Computed values

crystal	system	theory	remark	result
α-cristobalite SiO2(101) with 4.9 single Si-OH groups per nm²	reaction O-Hf(C5H5)(NMe2)2* + NH2 → O-Hf(C5H5)(NMe2)(NMeCH2)* + NH3 (hydrogen abstraction by a radical; following O-H* + HfCp(NMe2)3 → O-Hf(C5H5)(NMe2)2* + HNMe2; the grafted Hf is bonded to one O of the surface), 1.63 nm² surface cell	transition-state theory on ωB97M-V//r2SCAN+rVV10	not checked against measurements; depends on whether the radical takes a hydrogen bond	log10 of the rate of crossing the barrier in s⁻¹ (from the gas at 1 Torr, per free site, 100 °C) 1.2; log10 of the rate of crossing the barrier in s⁻¹ (from the gas at 1 Torr, per free site, 200 °C) 1.6; log10 of the rate of crossing the barrier in s⁻¹ (from the gas at 1 Torr, per free site, 300 °C) 1.9; log10 of the rate of crossing the barrier in s⁻¹ (from the gas at 1 Torr, per free site, 400 °C) 2.1
Si(111) with one H on each top Si atom	etch step (*Si)SiF3 + H2O(g) → *SiH + SiF3(OH)(g) (H2O breaking the last Si-Si back bond), 1.15 nm² surface cell	transition-state theory on r2SCAN+rVV10	this method missed its lab check on barriers	log10 of the rate of crossing the barrier in s⁻¹ (from the gas at 1 Torr, per free site, 25 °C) -17.4; log10 of the rate of crossing the barrier in s⁻¹ (from the gas at 1 Torr, per free site, 250 °C) -8.9; log10 of the rate of crossing the barrier in s⁻¹ (from the gas at 1 Torr, per free site, 600 °C) -4.3; log10 of the rate constant of crossing the barrier in s⁻¹ (from the adsorbed state, 25 °C) -11.1; log10 of the rate constant of crossing the barrier in s⁻¹ (from the adsorbed state, 250 °C) -1.6